Simulation summary

compound & space group & method & result \\
\hline
SrCaMgBi2 & Cmc21 & r2SCAN+rVV10 & Bader partial charge averaged over Sr sites 1.42 e; Bader partial charge averaged over Ca sites 1.36 e; Bader partial charge averaged over Mg sites 1.48 e; Bader partial charge averaged over Bi sites -2.13 e \\
Ca6Si2NH & P21/c & r²SCAN & Bader partial charge averaged over Ca sites 1.33 e; Bader partial charge averaged over Si sites -2.57 e; Bader partial charge averaged over N sites -2.02 e; Bader partial charge averaged over H sites -0.85 e \\
Na2PaBr6 & P-31c & r2SCAN+rVV10 & Bader partial charge averaged over Na sites 0.87 e; Bader partial charge averaged over Pa sites 2.32 e; Bader partial charge averaged over Br sites -0.68 e \\
YbMnSb2 & P4/nmm & r²SCAN & Bader partial charge averaged over Yb sites 1.41 e; Bader partial charge averaged over Mn sites 0.55 e; Bader partial charge averaged over Sb sites -0.98 e \\
TaPd5 & Cmmm & r²SCAN & Bader partial charge averaged over Ta sites 1.67 e; Bader partial charge averaged over Pd sites -0.33 e \\
Y2VCo16 & R3m & r²SCAN & Bader partial charge averaged over Y sites 1.68 e; Bader partial charge averaged over V sites 1.01 e; Bader partial charge averaged over Co sites -0.27 e \\
BaCeAgSe2S & Cmcm & r2SCAN+rVV10 & Bader partial charge averaged over Ag sites 0.18 e; Bader partial charge averaged over Ba sites 1.48 e; Bader partial charge averaged over Ce sites 1.80 e; Bader partial charge averaged over Se sites -1.15 e; Bader partial charge averaged over S sites -1.16 e \\
Ga2Te2S & Cc & r2SCAN+rVV10 & Bader partial charge averaged over Ga sites 0.89 e; Bader partial charge averaged over Te sites -0.43 e; Bader partial charge averaged over S sites -0.90 e \\
Sc7Au2Te2 & Imm2 & r²SCAN & Bader partial charge averaged over Sc sites 1.36 e; Bader partial charge averaged over Au sites -3.02 e; Bader partial charge averaged over Te sites -1.75 e \\
Mg17InAl11 & Cm & r²SCAN & Bader partial charge averaged over Mg sites 1.36 e; Bader partial charge averaged over In sites -2.29 e; Bader partial charge averaged over Al sites -1.89 e \\
Pt3InO6 & Cmmm & r²SCAN & Bader partial charge averaged over Pt sites 1.28 e; Bader partial charge averaged over In sites 1.92 e; Bader partial charge averaged over O sites -0.96 e \\
Mn3B7O13Cl & F-43c & r2SCAN+U & Bader partial charge averaged over Mn sites 1.57 e; Bader partial charge averaged over B sites 2.43 e; Bader partial charge averaged over O sites -1.61 e; Bader partial charge averaged over Cl sites -0.81 e \\
Li4BeF6 & Cc & r²SCAN & Bader partial charge averaged over Li sites 0.91 e; Bader partial charge averaged over Be sites 1.77 e; Bader partial charge averaged over F sites -0.90 e \\
Na2GaCrO4 & P2/m & r2SCAN+U & Bader partial charge averaged over Na sites 0.86 e; Bader partial charge averaged over Ga sites 1.94 e; Bader partial charge averaged over Cr sites 1.83 e; Bader partial charge averaged over O sites -1.37 e \\
MoFe2Pt & I-4m2 & r²SCAN & Bader partial charge averaged over Mo sites 0.69 e; Bader partial charge averaged over Fe sites 0.28 e; Bader partial charge averaged over Pt sites -1.25 e \\
Rb2ZnTe2 & Ibam & r2SCAN+rVV10 & Bader partial charge averaged over Rb sites 0.78 e; Bader partial charge averaged over Zn sites 0.55 e; Bader partial charge averaged over Te sites -1.06 e \\